Relaxed structures from a DFT study of C on Hf's site near the interface of monoclinic HfO2(001) on amorphous SiO2

They can include metastable forms and reference structures, such as a clean host or a free molecule. Learned potentials proposed many of the starting structures, and made any amorphous part.

A periodic cell (CHf49O178Si39, charge +1, net moment 1 μB), relaxed in r2SCAN:
267
Lattice="11.4649 0 0 0.1224 11.5557 0 0 0 26.6217" pbc="T T T"
O 10.516 1.842 0.103
O 0.543 4.062 0.105
O 1.153 6.661 0.126
O 7.91 8.786 0.088
O 3.46 11.296 0.062
O 6.345 4.079 0.235
O 3.012 8.632 0.22
C 4.429 6.048 0.355
O 2.818 2.284 0.503
O 9.695 5.317 0.518
O 5.407 6.808 0.61
O 0.656 9.251 0.574
O 7.465 0.186 0.662
Hf 5.689 11.341 0.657
Hf 10.015 8.994 0.976
O 4.015 5.141 1.145
Hf 0.798 2.239 1.247
Hf 4.868 3.144 1.311
Hf 7.892 4.451 1.253
Hf 9.15 0.752 1.408
Hf 0.214 5.602 1.597
Hf 2.398 10.148 1.6
Hf 6.803 7.93 1.651
O 1.175 0.332 1.792
O 8.354 2.642 1.83
O 5.805 9.639 1.819
O 10.667 7.361 2.017
O 5.502 1.461 2.33
O 7.728 6.151 2.422
O 10.125 10.653 2.423
O 0.945 3.759 2.584
O 3.187 8.499 2.598
O 10.8 1.754 2.744
O 8.542 8.632 2.669
O 3.91 11.042 2.744
O 6.32 4 2.782
O 1.688 6.196 2.905
O 3.589 3.015 3.083
O 10.297 5.096 3.198
O 8.15 0.545 3.293
O 1.214 9.785 3.327
O 5.833 7.551 3.409
Hf 0.189 0.028 3.688
Hf 7.155 2.278 3.689
Hf 9.485 6.954 3.702
Hf 4.811 9.362 3.718
Hf 2.521 4.612 3.86
Hf 3.957 1.149 3.976
Hf 1.751 7.939 4.116
Hf 8.651 10.282 4.1
Hf 10.82 3.359 4.165
Hf 6.284 5.671 4.153
O 1.934 0.871 4.367
O 4.293 5.381 4.449
O 6.631 10.021 4.42
O 8.842 3.035 4.514
O 11.207 7.541 4.567
O 5.83 1.329 5.002
O 8.2 5.928 5.088
O 3.638 8.247 5.127
O 10.526 10.561 5.061
O 1.262 3.652 5.151
O 11.147 1.474 5.35
O 8.934 8.387 5.346
O 4.343 10.745 5.315
O 6.585 3.789 5.371
O 2.052 6.076 5.467
O 3.568 2.147 5.829
O 1.35 8.955 5.921
O 8.251 11.297 5.91
O 10.47 4.404 5.96
O 5.941 6.604 6.011
Hf 1.58 1.742 6.305
Hf 10.834 8.624 6.346
Hf 6.246 10.964 6.278
Hf 8.455 4.067 6.359
Hf 3.923 6.367 6.389
Hf 9.878 0.415 6.719
Hf 5.303 2.764 6.712
Hf 3.095 9.658 6.727
Hf 0.735 5.077 6.841
Hf 7.681 7.353 6.78
O 2.132 11.456 7.017
O 8.952 2.243 7.124
O 4.366 4.552 7.145
O 6.691 9.127 7.075
O 11.301 6.873 7.255
O 6.187 1.052 7.63
O 10.868 10.275 7.645
O 1.632 3.352 7.724
O 3.99 7.963 7.746
O 8.558 5.66 7.765
O 4.763 10.523 7.914
O 0.085 1.286 7.953
O 6.996 3.631 7.99
O 9.324 8.201 8.019
O 2.433 5.917 8.063
O 8.804 0.084 8.511
O 4.24 2.424 8.508
O 2.001 9.308 8.498
O 11.13 4.714 8.642
O 6.64 7.034 8.661
Hf 7.897 1.88 8.907
Hf 5.65 8.814 8.937
Hf 1.074 11.113 8.883
Hf 3.31 4.215 8.989
Hf 10.206 6.533 9.089
Hf 4.685 0.6 9.278
Hf 0.146 2.89 9.39
Hf 7.084 5.214 9.446
Hf 9.367 9.833 9.361
Hf 2.477 7.564 9.462
O 2.69 0.256 9.661
O 7.376 9.535 9.714
O 9.62 2.439 9.868
O 5.082 4.885 9.862
O 0.513 7.106 9.93
O 6.575 0.845 10.237
O 11.252 10.134 10.205
O 2.014 3.179 10.31
O 8.952 5.39 10.409
O 4.417 7.739 10.377
O 7.321 3.298 10.533
O 5.12 10.238 10.501
O 0.449 0.997 10.551
O 2.821 5.606 10.646
O 9.674 7.935 10.717
O 4.303 1.625 11.059
O 2.1 8.848 11.108
O 8.954 10.962 11.126
O 11.241 3.861 11.268
Hf 2.303 1.211 11.537
O 6.703 6.12 11.513
Hf 9.203 3.63 11.604
Hf 4.696 5.917 11.64
Hf 7.047 10.462 11.597
Hf 0.106 8.259 11.721
Hf 6.118 2.196 11.792
Hf 10.737 11.54 11.838
Hf 3.85 9.468 11.901
Hf 1.548 4.588 12.043
Hf 8.401 7.033 12.388
O 7.517 8.763 12.366
O 3.018 11.145 12.351
O 4.995 3.85 12.485
O 1.458 6.889 12.583
O 10.972 9.838 12.716
O 9.625 1.66 12.794
O 7.199 0.669 12.87
O 2.529 2.885 12.857
O 7.591 3.075 13.047
O 4.011 7.703 12.989
O 9.347 4.929 13.113
O 5.454 10.505 13.077
O 0.678 0.648 13.153
O 10.473 7.067 13.152
O 3.28 5.389 13.274
O 4.762 1.584 13.607
Si 8.235 1.707 13.647
Si 3.991 3.095 13.551
Si 2.717 6.884 13.594
O 0.472 4.782 13.661
Si 10.587 5.591 13.946
Si 5.026 0.035 14.245
O 1.594 9.814 14.257
O 8.079 6.941 14.364
Si 0.827 11.282 14.475
O 3.903 3.531 15.058
O 2.322 7.399 15.077
O 3.932 10.986 15.08
O 10.797 11.012 15.098
O 8.196 1.677 15.268
O 6.132 0.245 15.391
Si 1.598 8.782 15.526
O 10.442 5.437 15.551
O 8.94 9.125 15.595
O 1.542 0.418 15.7
Si 8.212 7.667 15.784
O 11.507 8.587 15.891
Si 10.36 9.743 16.026
Si 6.891 1.38 16.24
Si 2.902 11.105 16.305
O 6.741 7.84 16.407
O 5.994 2.73 16.452
Si 4.605 3.584 16.499
O 2.402 9.594 16.69
O 4.781 5.158 16.805
O 9.001 6.887 16.998
Si 10.255 5.875 17.094
O 3.512 2.966 17.505
O 3.436 0.305 17.559
O 0.111 6.634 17.645
O 10.326 10.226 17.554
O 7.24 0.768 17.696
O 4.552 7.725 17.653
Si 6.066 8.324 17.776
O 6.33 9.906 17.85
Si 4.179 6.165 17.929
O 2.595 6.011 18.09
O 10.04 4.666 18.199
Si 3.089 1.676 18.362
O 1.519 1.672 18.705
Si 7.068 11.066 18.705
Si 1.202 6.38 18.802
Si 10.109 10.532 19.112
O 6.631 7.713 19.188
O 4.923 5.699 19.291
O 8.501 10.646 19.36
O 10.769 0.338 19.477
O 4.01 1.726 19.672
Si 10.733 4.356 19.664
O 0.679 5.153 19.718
O 1.374 7.692 19.716
Si 0.406 1.444 19.863
O 5.992 11.374 19.871
O 11.032 2.811 19.988
O 10.787 9.363 20.023
Si 6.12 6.454 20.058
O 7.359 5.464 20.309
O 1.864 10.123 20.503
Si 0.782 8.905 20.577
Si 4.862 0.791 20.663
O 9.8 4.857 20.894
O 1.216 1.005 21.225
O 5.877 1.744 21.471
Si 8.34 5.032 21.517
O 5.475 6.838 21.515
O 3.733 0.015 21.564
Si 2.252 11.256 21.61
O 5.186 4.202 22.02
O 7.746 3.633 22.142
O 0.672 8.478 22.15
Si 6.256 3.02 22.349
Si 5.075 5.713 22.598
O 8.344 6.219 22.649
O 1.821 10.641 23.074
O 3.622 5.886 23.26
Si 0.899 9.347 23.496
O 6.079 2.464 23.874
O 6.082 5.793 23.863
Si 7.459 6.609 23.958
O 10.926 9.802 24.061
O 7.127 8.165 24.213
O 10.17 0.698 24.341
O 11.372 2.992 24.43
O 8.374 10.366 24.5
O 3.548 1.442 24.584
O 1.813 4.793 24.571
Si 3.345 5.16 24.671
O 1.558 8.463 24.702
O 10.762 5.492 24.756
Si 9.891 10.751 24.829
Si 4.858 2.384 24.892
O 4.228 3.872 25.05
Si 0.386 4.375 25.126
Si 11.136 1.616 25.21
O 8.206 6.045 25.281
Si 7.314 9.398 25.261
O 1.148 1.028 25.676
O 5.982 10.206 25.658
O 3.82 6.246 25.834
Si 9.739 6.228 25.766
Si 2.771 1.08 25.971
O 10.155 7.749 25.991
O 5.285 1.773 26.35
Si 1.495 8.152 26.295
O 10.02 10.758 26.455

A periodic cell (CHf49O178Si39, charge +1, net moment 1 μB), relaxed in r2SCAN:
267
Lattice="11.4649 0 0 0.1224 11.5557 0 0 0 26.6217" pbc="T T T"
O 10.563 1.839 0.063
O 0.557 4.064 0.137
O 5.814 4.428 0.119
O 1.121 6.663 0.137
O 7.921 8.823 0.121
O 3.476 11.244 0.111
O 3.01 8.594 0.208
C 4.844 5.563 0.397
O 2.794 2.224 0.454
O 0.646 9.249 0.549
O 7.457 0.191 0.646
O 9.649 5.279 0.607
Hf 5.692 11.311 0.634
O 5.66 6.588 0.763
Hf 9.999 9.005 0.972
Hf 7.669 4.588 1.111
Hf 0.782 2.246 1.261
Hf 9.132 0.814 1.357
Hf 4.646 3.048 1.373
O 4.029 5.037 1.361
O 8.218 2.767 1.592
Hf 0.2 5.613 1.624
Hf 2.378 10.112 1.62
Hf 6.793 7.927 1.667
O 1.175 0.338 1.796
O 5.758 9.629 1.798
O 10.653 7.381 2.017
O 5.45 1.421 2.37
O 10.089 10.696 2.39
O 7.785 6.114 2.454
O 0.936 3.758 2.596
O 3.172 8.491 2.628
O 10.756 1.782 2.71
O 6.272 4.023 2.685
O 8.544 8.648 2.679
O 3.859 11.01 2.789
O 1.662 6.216 2.92
O 3.492 2.935 3.111
O 8.153 0.628 3.247
O 10.367 5.153 3.277
O 1.163 9.78 3.314
O 5.872 7.572 3.454
Hf 7.106 2.321 3.64
Hf 0.165 0.036 3.669
Hf 9.484 6.976 3.716
Hf 4.796 9.352 3.728
Hf 2.519 4.641 3.845
Hf 3.94 1.086 4.028
Hf 1.744 7.951 4.13
Hf 8.633 10.328 4.066
Hf 10.812 3.378 4.164
Hf 6.278 5.671 4.151
O 1.905 0.843 4.393
O 8.812 3.09 4.44
O 6.619 10.076 4.388
O 4.291 5.37 4.458
O 11.203 7.572 4.575
O 5.838 1.359 5.003
O 10.507 10.578 5.041
O 8.193 5.944 5.101
O 1.269 3.669 5.153
O 3.639 8.257 5.151
O 11.123 1.492 5.333
O 6.562 3.806 5.327
O 8.921 8.412 5.346
O 4.344 10.757 5.329
O 2.05 6.089 5.465
O 3.558 2.119 5.858
O 1.344 8.978 5.927
O 8.243 11.316 5.886
O 10.46 4.377 5.982
O 5.935 6.597 6.015
Hf 1.559 1.748 6.305
Hf 8.442 4.079 6.335
Hf 10.822 8.636 6.344
Hf 6.252 10.974 6.277
Hf 3.918 6.372 6.395
Hf 9.867 0.427 6.705
Hf 5.295 2.77 6.707
Hf 3.087 9.666 6.744
Hf 0.732 5.082 6.839
Hf 7.676 7.36 6.774
O 2.126 11.466 7.03
O 8.921 2.244 7.09
O 4.352 4.551 7.141
O 6.681 9.135 7.062
O 11.289 6.877 7.244
O 6.179 1.057 7.626
O 10.859 10.29 7.638
O 1.626 3.356 7.729
O 8.551 5.661 7.758
O 3.983 7.965 7.759
O 0.07 1.298 7.943
O 4.759 10.527 7.92
O 6.982 3.642 7.966
O 9.318 8.209 8.018
O 2.425 5.922 8.06
O 8.791 0.09 8.498
O 4.247 2.434 8.516
O 1.993 9.315 8.506
O 11.134 4.726 8.645
O 6.639 7.043 8.658
Hf 7.886 1.888 8.891
Hf 5.645 8.819 8.938
Hf 1.065 11.124 8.882
Hf 3.304 4.218 8.989
Hf 10.201 6.539 9.085
Hf 4.677 0.605 9.278
Hf 0.142 2.899 9.387
Hf 7.08 5.221 9.435
Hf 9.361 9.844 9.355
Hf 2.473 7.567 9.466
O 2.683 0.263 9.664
O 7.372 9.54 9.711
O 9.611 2.454 9.846
O 5.079 4.899 9.855
O 0.507 7.115 9.925
O 6.571 0.851 10.228
O 11.244 10.139 10.2
O 2.012 3.183 10.314
O 8.947 5.391 10.398
O 4.416 7.745 10.382
O 0.441 1.004 10.547
O 7.311 3.304 10.518
O 5.116 10.242 10.503
O 2.816 5.612 10.644
O 9.669 7.934 10.722
O 4.299 1.623 11.063
O 2.095 8.849 11.113
O 8.95 10.969 11.12
O 11.235 3.864 11.265
Hf 2.297 1.214 11.54
O 6.703 6.126 11.514
Hf 9.197 3.636 11.591
Hf 4.696 5.922 11.637
Hf 7.043 10.466 11.595
Hf 0.1 8.257 11.722
Hf 6.114 2.2 11.783
Hf 10.734 11.54 11.836
Hf 3.846 9.471 11.903
Hf 1.546 4.591 12.043
Hf 8.397 7.04 12.396
O 7.515 8.77 12.37
O 3.013 11.148 12.352
O 4.993 3.853 12.476
O 1.453 6.885 12.58
O 10.967 9.838 12.714
O 9.623 1.664 12.781
O 7.196 0.674 12.863
O 2.529 2.888 12.862
O 7.59 3.078 13.035
O 4.005 7.707 12.992
O 9.341 4.934 13.103
O 5.451 10.509 13.074
O 0.676 0.648 13.152
O 10.472 7.067 13.162
O 3.277 5.391 13.27
Si 3.993 3.102 13.55
O 4.763 1.59 13.609
Si 8.235 1.711 13.636
Si 2.712 6.884 13.592
O 0.466 4.779 13.659
Si 10.58 5.585 13.947
Si 5.027 0.039 14.243
O 1.59 9.811 14.257
O 8.086 6.947 14.377
Si 0.828 11.281 14.474
O 3.921 3.552 15.053
O 2.312 7.394 15.075
O 3.934 10.987 15.078
O 10.797 11.016 15.095
O 8.2 1.679 15.256
O 6.138 0.241 15.385
Si 1.594 8.779 15.528
O 10.425 5.408 15.552
O 8.937 9.136 15.598
O 1.545 0.413 15.701
Si 8.231 7.669 15.798
O 11.504 8.592 15.902
Si 10.358 9.752 16.028
Si 6.9 1.376 16.233
Si 2.905 11.1 16.305
O 6.002 2.723 16.448
O 6.767 7.814 16.445
Si 4.616 3.581 16.498
O 2.408 9.587 16.687
O 4.806 5.147 16.828
O 9.054 6.911 17.005
Si 10.282 5.868 17.095
O 3.516 2.953 17.491
O 3.438 0.296 17.562
O 0.177 6.585 17.608
O 10.325 10.241 17.553
O 7.253 0.765 17.687
O 4.579 7.713 17.689
Si 6.091 8.319 17.804
O 6.346 9.904 17.849
Si 4.225 6.148 17.967
O 10.044 4.685 18.226
O 2.646 5.983 18.152
Si 3.095 1.671 18.358
O 1.525 1.669 18.704
Si 7.077 11.068 18.702
Si 1.23 6.363 18.807
Si 10.111 10.537 19.113
O 6.656 7.735 19.229
O 5.001 5.685 19.312
O 8.505 10.653 19.367
O 10.775 0.338 19.482
O 4.016 1.729 19.668
Si 10.745 4.359 19.686
O 0.69 5.155 19.736
O 1.369 7.694 19.699
Si 0.415 1.443 19.864
O 5.997 11.38 19.861
O 11.042 2.809 19.989
O 10.785 9.361 20.018
Si 6.162 6.471 20.102
O 7.421 5.518 20.389
O 1.864 10.118 20.494
Si 0.781 8.902 20.569
Si 4.865 0.79 20.658
O 9.834 4.839 20.94
O 1.225 1 21.225
O 5.876 1.736 21.479
O 3.738 0.006 21.552
Si 8.383 5.018 21.583
O 5.49 6.839 21.55
Si 2.259 11.247 21.602
O 5.195 4.19 22.021
O 0.667 8.474 22.141
O 7.758 3.612 22.158
Si 6.262 3.007 22.362
Si 5.085 5.697 22.616
O 8.424 6.151 22.774
O 1.832 10.628 23.065
O 3.659 5.917 23.311
Si 0.902 9.34 23.488
O 6.113 2.426 23.887
O 6.117 5.713 23.865
Si 7.475 6.529 24.039
O 10.935 9.809 24.06
O 10.175 0.716 24.317
O 7.176 8.089 24.288
O 0.071 2.975 24.437
O 8.383 10.343 24.481
O 3.639 1.231 24.607
O 1.819 4.975 24.663
Si 3.402 5.141 24.71
O 1.554 8.451 24.693
O 4.062 3.688 24.819
O 10.699 5.405 24.816
Si 9.894 10.765 24.811
Si 4.859 2.299 24.87
Si 11.195 1.594 25.175
Si 0.433 4.389 25.159
Si 7.338 9.379 25.272
O 8.142 5.917 25.414
O 1.165 0.9 25.61
O 5.995 10.187 25.634
Si 9.712 6.162 25.841
O 4.12 5.965 25.923
Si 2.764 0.974 25.95
O 10.091 7.697 26.004
Si 1.485 8.136 26.284
O 5.327 1.829 26.377
O 10.011 10.779 26.437

A periodic cell (CHf49O178Si39), relaxed in r2SCAN:
267
Lattice="11.4649 0 0 0.1224 11.5557 0 0 0 26.6217" pbc="T T T"
O 10.505 1.838 0.103
O 0.53 4.058 0.106
O 1.115 6.679 0.109
O 2.931 8.723 0.127
O 7.883 8.797 0.096
O 3.495 11.352 0.088
O 6.339 4.115 0.25
C 4.405 6.078 0.374
O 2.811 2.324 0.508
O 9.683 5.313 0.512
O 0.594 9.248 0.54
O 5.381 6.837 0.63
O 7.43 0.206 0.672
Hf 5.639 11.34 0.703
Hf 10.031 8.994 0.959
O 3.998 5.162 1.16
Hf 0.792 2.221 1.252
Hf 4.861 3.168 1.321
Hf 7.895 4.459 1.265
Hf 9.121 0.748 1.398
Hf 2.419 10.05 1.549
Hf 0.231 5.622 1.577
Hf 6.808 7.937 1.666
O 1.19 0.314 1.775
O 8.346 2.646 1.841
O 5.822 9.638 1.85
O 10.646 7.348 2.01
O 5.503 1.483 2.34
O 7.726 6.15 2.434
O 10.1 10.66 2.409
O 0.951 3.756 2.584
O 10.802 1.746 2.744
O 3.212 8.528 2.734
O 8.542 8.628 2.688
O 3.943 11.049 2.716
O 6.315 4.01 2.797
O 1.687 6.201 2.914
O 3.587 3.017 3.095
O 10.295 5.088 3.198
O 8.137 0.546 3.3
O 1.152 9.74 3.276
O 5.845 7.55 3.439
Hf 0.328 11.548 3.645
Hf 7.148 2.279 3.69
Hf 9.496 6.949 3.701
Hf 4.79 9.352 3.734
Hf 2.517 4.615 3.859
Hf 3.955 1.135 3.96
Hf 1.789 7.954 4.124
Hf 8.649 10.282 4.094
Hf 10.823 3.353 4.15
Hf 6.282 5.675 4.16
O 1.935 0.849 4.369
O 6.644 10.023 4.445
O 8.842 3.034 4.518
O 4.291 5.384 4.465
O 11.211 7.539 4.571
O 5.825 1.32 5.008
O 8.199 5.924 5.098
O 10.524 10.556 5.056
O 1.26 3.648 5.151
O 3.667 8.227 5.219
O 4.334 10.744 5.325
O 11.149 1.47 5.351
O 6.583 3.778 5.381
O 8.935 8.384 5.362
O 2.054 6.068 5.482
O 3.564 2.142 5.83
O 1.356 8.985 5.915
O 8.255 11.303 5.922
O 10.471 4.401 5.963
O 5.948 6.586 6.041
Hf 1.579 1.732 6.291
Hf 10.843 8.624 6.33
Hf 6.253 10.957 6.27
Hf 8.458 4.065 6.353
Hf 3.924 6.369 6.403
Hf 9.886 0.414 6.704
Hf 5.296 2.755 6.706
Hf 3.104 9.651 6.747
Hf 0.733 5.073 6.833
Hf 7.687 7.35 6.779
O 2.138 11.457 7.034
O 8.954 2.241 7.129
O 6.689 9.12 7.091
O 4.364 4.54 7.158
O 11.304 6.873 7.26
O 6.188 1.052 7.638
O 10.868 10.277 7.644
O 1.628 3.35 7.726
O 8.56 5.659 7.771
O 3.99 7.952 7.798
O 4.766 10.518 7.926
O 0.084 1.286 7.957
O 6.998 3.631 7.996
O 9.327 8.2 8.03
O 2.432 5.913 8.075
O 8.807 0.083 8.515
O 4.235 2.413 8.515
O 1.99 9.299 8.508
O 11.127 4.712 8.646
O 6.647 7.032 8.682
Hf 7.896 1.875 8.899
Hf 5.655 8.807 8.945
Hf 1.072 11.111 8.878
Hf 3.308 4.207 8.986
Hf 10.207 6.532 9.084
Hf 4.687 0.595 9.278
Hf 0.146 2.887 9.382
Hf 7.083 5.207 9.44
Hf 9.367 9.837 9.352
Hf 2.481 7.558 9.468
O 2.692 0.243 9.673
O 7.38 9.536 9.723
O 9.619 2.436 9.873
O 5.08 4.882 9.872
O 0.512 7.105 9.935
O 6.573 0.84 10.243
O 11.246 10.129 10.207
O 2.009 3.173 10.313
O 8.946 5.386 10.413
O 4.419 7.732 10.408
O 0.447 0.992 10.55
O 7.318 3.292 10.537
O 5.121 10.231 10.513
O 2.817 5.598 10.655
O 9.672 7.925 10.73
O 4.302 1.623 11.065
O 2.097 8.85 11.117
O 8.952 10.962 11.132
O 11.238 3.86 11.272
Hf 2.302 1.204 11.533
O 6.699 6.114 11.528
Hf 9.2 3.628 11.598
Hf 4.694 5.917 11.643
Hf 7.046 10.459 11.6
Hf 0.102 8.257 11.719
Hf 6.116 2.194 11.791
Hf 10.734 11.539 11.833
Hf 3.845 9.464 11.909
Hf 1.543 4.584 12.041
Hf 8.398 7.028 12.38
O 7.515 8.759 12.372
O 3.022 11.146 12.367
O 4.992 3.845 12.497
O 1.45 6.887 12.583
O 10.977 9.84 12.718
O 9.623 1.655 12.803
O 7.193 0.669 12.878
O 2.523 2.881 12.856
O 3.997 7.714 13.017
O 0.678 0.653 13.148
O 7.59 3.074 13.051
O 9.343 4.932 13.106
O 5.453 10.497 13.089
O 10.469 7.071 13.169
O 3.274 5.392 13.283
O 4.754 1.579 13.615
Si 8.231 1.706 13.649
Si 3.982 3.088 13.551
Si 2.704 6.885 13.601
O 0.469 4.783 13.667
Si 10.581 5.588 13.943
Si 5.017 0.03 14.247
O 1.583 9.815 14.264
O 8.06 6.935 14.363
Si 0.819 11.284 14.465
O 3.874 3.518 15.06
O 2.288 7.396 15.084
O 3.925 10.985 15.09
O 10.781 11.028 15.076
O 8.183 1.68 15.274
O 6.122 0.242 15.396
O 10.411 5.416 15.547
Si 1.579 8.786 15.534
O 8.926 9.131 15.566
O 1.528 0.416 15.699
Si 8.2 7.674 15.771
O 11.488 8.616 15.915
Si 10.333 9.768 16.009
Si 6.874 1.384 16.239
Si 2.888 11.106 16.307
O 5.975 2.734 16.445
O 6.735 7.859 16.41
Si 4.583 3.582 16.495
O 2.392 9.595 16.696
O 4.763 5.157 16.794
O 8.996 6.903 16.988
Si 10.236 5.873 17.083
O 3.496 2.968 17.512
O 10.256 10.288 17.522
O 3.411 0.311 17.565
O 0.108 6.617 17.613
O 4.536 7.725 17.638
O 7.207 0.782 17.703
Si 6.046 8.335 17.773
Si 4.166 6.165 17.92
O 6.29 9.921 17.853
O 2.584 6.004 18.087
O 10.012 4.678 18.201
Si 3.058 1.681 18.367
O 1.484 1.679 18.697
Si 7.026 11.081 18.712
Si 1.185 6.382 18.784
Si 10.064 10.558 19.089
O 6.602 7.73 19.188
O 4.913 5.703 19.279
O 8.459 10.66 19.363
O 10.726 0.357 19.471
O 3.964 1.732 19.685
Si 10.707 4.372 19.667
O 0.653 5.169 19.713
O 1.35 7.71 19.672
Si 0.374 1.454 19.861
O 5.951 11.39 19.877
O 11.009 2.826 19.987
O 10.752 9.366 19.956
Si 6.096 6.468 20.06
O 7.342 5.486 20.306
Si 0.739 8.915 20.536
O 1.821 10.134 20.474
Si 4.816 0.799 20.679
O 9.775 4.871 20.895
O 1.18 1.007 21.219
O 5.828 1.76 21.482
Si 8.314 5.05 21.521
O 5.439 6.852 21.507
O 3.686 0.01 21.566
Si 2.203 11.245 21.608
O 5.159 4.223 22.02
O 7.716 3.645 22.128
O 0.588 8.479 22.092
Si 6.224 3.038 22.355
Si 5.046 5.734 22.605
O 8.317 6.239 22.646
O 1.752 10.611 23.05
O 3.599 5.912 23.272
Si 0.808 9.316 23.466
O 6.067 2.49 23.88
O 6.063 5.816 23.857
Si 7.441 6.628 23.968
O 10.834 9.811 23.999
O 7.113 8.182 24.226
O 10.161 0.71 24.338
O 11.371 2.99 24.43
O 8.315 10.406 24.505
O 3.543 1.475 24.594
O 1.801 4.798 24.574
O 1.411 8.384 24.632
Si 3.326 5.186 24.689
O 10.739 5.481 24.749
Si 9.843 10.768 24.815
Si 4.852 2.413 24.91
O 4.228 3.906 25.05
Si 0.374 4.377 25.132
Si 11.133 1.617 25.216
O 8.187 6.03 25.272
Si 7.277 9.42 25.283
O 1.151 1.041 25.684
O 5.945 10.216 25.689
Si 9.721 6.223 25.762
O 3.798 6.269 25.851
Si 2.776 1.107 25.989
O 10.099 7.749 25.975
Si 1.507 8.178 26.254
O 5.286 1.81 26.363
O 9.98 10.769 26.438
